Computed values

formula	case	method	remark	result
wurtzite GaN with Mg on 8.33% of the cation sites and O on 8.33% of the anion sites	stress-free, one quasi-random Ga44Mg4N44O4 cell, single domain	DFT (PBEsol)	not checked against measurements	piezoelectric tensor component e$_{33}$ 0.84 C m⁻²; piezoelectric tensor component e$_{31}$ -0.46 C m⁻²; piezoelectric tensor component e$_{15}$ -0.31 C m⁻²; e31,f piezoelectric coefficient of a substrate-clamped film -0.69 C m⁻²
Sc/Ta co-substituted Pca2₁ ZrO$_{2}$ (Sc on 12.5% of cation sites, Ta on 12.5% of cation sites)	at zero stress, single quasirandom Zr$_{24}$Sc$_{4}$Ta$_{4}$O$_{64}$ supercell without domain walls, tensor axes: 1 long axis, 3 along P (P = 0 in fluorite)	r²SCAN+rVV10	not checked against measurements	piezoelectric tensor component e$_{33}$ -1.65 C m⁻²; piezoelectric tensor component e$_{31}$ -2.04 C m⁻²; piezoelectric tensor component e$_{32}$ -1.92 C m⁻²; piezoelectric tensor component e$_{15}$ -0.34 C m⁻²; piezoelectric tensor component e$_{24}$ 0.70 C m⁻²
wurtzite AlN with Ca on 8.33% of the cation sites and Hf on 8.33% of the cation sites	(0001) film at +3% biaxial strain, one quasi-random Al40Ca4Hf4N48 cell, single domain	DFT (r2SCAN)	not checked against measurements	piezoelectric tensor component e$_{33}$ 2.44 C m⁻²; piezoelectric tensor component e$_{31}$ -0.46 C m⁻²; piezoelectric tensor component e$_{15}$ -0.12 C m⁻²; e31,f piezoelectric coefficient of a substrate-clamped film -1.67 C m⁻²
wurtzite AlN containing 8.33 at.% indium relative to total cations	(0001) film, ε$_{xx}$ = ε$_{yy}$ = +1%, single SQS cell (Al$_{44}$In$_{4}$N$_{48}$), single ferroelectric domain	r²SCAN+rVV10	not checked against measurements	piezoelectric tensor component e$_{33}$ 1.63 C m⁻²; piezoelectric tensor component e$_{31}$ -0.54 C m⁻²; piezoelectric tensor component e$_{15}$ -0.27 C m⁻²; e31,f piezoelectric coefficient of a substrate-clamped film -1.04 C m⁻²
polar orthorhombic (Pca21) Hf$_{0.5}$Zr$_{0.5}$O$_{2}$ with Ga on 12.5% of the cation sites and compensating vacancies on 3.12% of the O sites	(111) film, +2% biaxial strain, Hf$_{14}$Zr$_{14}$Ga$_{4}$O$_{62}$ SQS cell, single domain, axis 1 = long axis, axis 3 ∥ P (fluorite reference)	DFT (r2SCAN)	not checked against measurements; the polar phase is strongly distorted	piezoelectric tensor component e$_{33}$ -1.68 C m⁻²; piezoelectric tensor component e$_{31}$ -2.18 C m⁻²; piezoelectric tensor component e$_{32}$ -1.65 C m⁻²; piezoelectric tensor component e$_{15}$ -0.27 C m⁻²; piezoelectric tensor component e$_{24}$ 0.80 C m⁻²
cation-deficient wurtzite Al$_{0.75}$Sc$_{0.25}$N with 4.17% of cation sites vacant to compensate Si on 12.5% of cation sites	unstressed single-domain crystal, disorder represented by a single Al$_{28}$Sc$_{12}$Si$_{6}$N$_{48}$ quasirandom cell	DFT (r2SCAN)	not checked against measurements	piezoelectric tensor component e$_{33}$ 2.23 C m⁻²; piezoelectric tensor component e$_{31}$ -0.52 C m⁻²; piezoelectric tensor component e$_{15}$ -0.21 C m⁻²; e31,f piezoelectric coefficient of a substrate-clamped film -1.52 C m⁻²
polar orthorhombic (Pca21) Hf$_{0.5}$Zr$_{0.5}$O$_{2}$ with Sc on 6.25% of the cation sites and compensating vacancies on 1.56% of the O sites	(001) film, 0% biaxial strain, Hf$_{15}$Zr$_{15}$Sc$_{2}$O$_{63}$ SQS cell, single domain, axis 1 = long axis, axis 3 ∥ P (fluorite reference)	r²SCAN+rVV10	not checked against measurements	piezoelectric tensor component e$_{33}$ -1.31 C m⁻²; piezoelectric tensor component e$_{31}$ -1.31 C m⁻²; piezoelectric tensor component e$_{32}$ -1.50 C m⁻²; piezoelectric tensor component e$_{15}$ -0.19 C m⁻²; piezoelectric tensor component e$_{24}$ 0.66 C m⁻²
wurtzite GaN with Sb on 8.33% of the cation sites	stress-free, one quasi-random Ga44Sb4N48 cell, single domain	DFT (r2SCAN)	not checked against measurements	piezoelectric tensor component e$_{33}$ 0.10 C m⁻²; piezoelectric tensor component e$_{31}$ 0.02 C m⁻²; piezoelectric tensor component e$_{15}$ -0.24 C m⁻²; e31,f piezoelectric coefficient of a substrate-clamped film -0.01 C m⁻²